Computed values

According to Boltzmann equation in the hybrid HSE06, with O's mass set to 69.5, cubic pyrochlore Y<sub>2</sub>Ge<sub>2</sub>O<sub>7</sub> (temperature: 300, grain: 20, mass of: O, mass: 69.5) has a κ<sub>l</sub>,avg (grain size 20 nm, T = 300 K, BTE/HSE06, mass of one species changed) of 3.31 W/(m K). According to r2SCAN, for its lowest face, Hf<sub>2</sub>MnZn (space group P4/mmm) has a surface formation energy per unit area of 1.79 J/m2 and a workfunction ϕ of 3.91 eV. At the r2SCAN level, RbSn<sub>3</sub>As<sub>3</sub> (space group Pnma) shows a volumetric mass density of 5.03 g/cm³, an energy above the convex hull of competing phases of -58 meV atom⁻¹ and an atomisation energy per atom of 3.03 eV atom⁻¹. According to r2SCAN, the (10-10) face of Zr<sub>6</sub>CuPb<sub>2</sub> (space group P-62m) has a surface formation energy of 1.60 J/m2. At the a calculation of effective masses (r2SCAN on HSE06's structure, without spin-orbit coupling) level, Bi2InO4F (space group C2/m) shows an energy separation to the next band at the valence band maximum of 0.63 eV. At the r2SCAN level, AuCrSe<sub>2</sub> (space group R-3m) shows an incompressibility of 70 GPa. At the DD-r2SCANH with spin-orbit coupling level, NaScTe<sub>2</sub> (space group R-3m) shows a lowest direct band-to-band transition energy minus band gap in DD-r2SCANH of 0.61 eV. According to r2SCAN, Tl<sub>6</sub>IO<sub>12</sub> (space group R-3) has a shear modulus of 39 GPa and a tensile modulus of 107 GPa. At the full matrix elements in PBEsol, on HSE06's bands level, Rb<sub>3</sub>Ag<sub>3</sub>As<sub>2</sub> (space group R-3m) shows a mobility of holes computed using the full matrix elements of 8 cm2/V·s. According to r2SCAN, the (110) face of LiIn<sub>5</sub>S<sub>8</sub> (space group F-43m) has a surface formation energy of 0.49 J/m2. At the r2SCAN level, NdIrGeSi (space group Cmcm) shows a CIELAB a* − b* of -9.4. According to r2SCAN+rVV10, Mg<sub>2</sub>CdBi<sub>2</sub> (space group P3m1) has a formation energy of -0.19 eV atom⁻¹. According to r2SCAN+rVV10, the (10-12) face of CaGa<sub>2</sub> (space group P6<sub>3</sub>/mmc) has a surface formation energy of 1.09 J/m2. At the HSE06 with spin-orbit coupling level, alpha-Sb<sub>2</sub>Te<sub>3</sub> shows an energy gap E<sub>g</sub> from HSE06 with spin-orbit interaction of 0.18 eV and a signed inversion gap at the HSE06 level (positive if normal, negative if inverted) of -0.26 eV. At the strained cells' levels (r2SCAN, without spin-orbit coupling) level, In<sub>4</sub>Sb<sub>2</sub>S<sub>9</sub> (space group P-3c1) shows a hole deformation potential Ξ<sub>h</sub> of 3.0 eV. According to Meep, on r2SCAN, Y6Co2In (space group Immm) has a wire-grid extinction ratio (ER) at λ = 365 nm of 24.3 dB and a wire-grid transmission for the passed polarisation at 365 nm of 66 %.